| formula | symmetry | system | functional | remark | highest zone-center phonon frequency [cm⁻¹] |
|---|---|---|---|---|---|
| Mg2CoZn2Ag | C2/m, No. 12 | - | r2SCAN meta-GGA | without LO-TO splitting | 300 |
| Sr2Ir3Cu | R-3m, No. 166 | - | PET-OMat-S (machine-learned potential) | without LO-TO splitting | 184 |
| NiCuTe | F-43m, No. 216 | (001) in-plane biaxial strain of -3% | DFT (PBEsol) | without LO-TO splitting | 237 |
| NiCuN | P4/nmm, No. 129 | under 12 GPa pressure | HSE06 hybrid DFT | doubtful: it relaxed to a cell whose proportions differ from the given one's by over 8%; without LO-TO splitting | 606 |
| europium disilicide | I4/mmm, No. 139 | - | r2SCAN meta-GGA | without LO-TO splitting | 484 |
| Mg4Pt3AuGa2 | C2, No. 5 | - | PET-OMAD-S (machine-learned potential) | without LO-TO splitting | 291 |
| Sr2GeN2F2 | P-3m1 | - | r²SCAN+D3(BJ) | without LO-TO splitting | 1019 |
| FeGeN2 | P63/mmc | - | DFT (PBEsol) | without LO-TO splitting | 728 |
| ScGaWO6 | P-31c, No. 163 | constrained to the ScInWO6 lattice | HSE06 hybrid DFT | without LO-TO splitting | 772 |
| Ag2ScF5 | Immm, No. 71 | - | DFT (PBEsol) | without LO-TO splitting | 514 |
| AgTlS | Pnma, No. 62 | - | r2SCAN meta-GGA | without LO-TO splitting | 266 |
| trinickel aluminide | Fm-3m, No. 225 | - | r2SCAN meta-GGA | without LO-TO splitting | 336 |
| Zr4B2TeSe | P-6m2 | - | MACE-MPA-0 (machine-learned potential) | without LO-TO splitting | 417 |
| Ga7P5As2 | R3m, No. 160 | - | PET-OMat-S (machine-learned potential) | without LO-TO splitting | 367 |
| MgHfZnGa | Pmmm, No. 47 | - | MACE-MPA-0 (machine-learned potential) | without LO-TO splitting | 255 |
| Cd3ZnS2Te2 | P3m1 | at 3 GPa | HSE06 hybrid DFT | without LO-TO splitting | 325 |
| Sn2TaSe4Te2 | C2/m, No. 12 | (001) in-plane biaxial strain of -1% | r²SCAN+D3(BJ) | without LO-TO splitting | 219 |
| B2 CoGa | Pm-3m, No. 221 | under 9 GPa pressure | DFT (PBEsol) | without LO-TO splitting | 267 |
| ZrRh2Ag | P4/mmm, No. 123 | - | rev-vdW-DF2 | without LO-TO splitting | 207 |
| CsH2N | Cm, No. 8 | +2% biaxial strain parallel to (100), zero out-of-plane strain | PET-MAD-S 1.6 (machine-learned potential) | doubtful: it relaxed to a cell whose proportions differ from the given one's by over 8%; without LO-TO splitting | 3436 |
| Hg2SnGeP4 | I-4 | - | r2SCAN meta-GGA | without LO-TO splitting | 364 |
| Ag2HgSnS2Se2 | Fmm2, No. 42 | (001) in-plane biaxial strain of -1.2% | PET-OMAD-S (machine-learned potential) | without LO-TO splitting | 308 |
| Pd5IrAg2 | P2/m | - | PET-OMat-S (machine-learned potential) | without LO-TO splitting | 213 |
| ordered Ga0.6Al0.4As | I-4m2, No. 119 | - | r2SCAN meta-GGA | without LO-TO splitting | 394 |
| BeAg2PbSe4 | I-4, No. 82 | constrained to the BeAg2GeSe4 lattice | DFT (PBEsol) | without LO-TO splitting | 552 |
| Mo2ZrS3Te3 | P3m1, No. 156 | - | r²SCAN+rVV10 | without LO-TO splitting | 364 |
| CaCdAg4 | F-43m | - | MACE-MPA-0 (machine-learned potential) | without LO-TO splitting | 197 |
| MnFe2Si | Fm-3m | +1.6% biaxial strain in the (110) plane | HSE06 hybrid DFT | doubtful; without LO-TO splitting | 334 |
| AuAlTe2 | I-42d | - | r2SCAN meta-GGA | without LO-TO splitting | 310 |
| ScAu5 | F-43m | - | r2SCAN meta-GGA | without LO-TO splitting | 245 |
| PtNi2Zn | I-4m2, No. 119 | - | HSE06 hybrid DFT | without LO-TO splitting | 241 |
| KBiSe2 | R3m, No. 160 | under 1.5 GPa pressure | r2SCAN meta-GGA | without LO-TO splitting | 166 |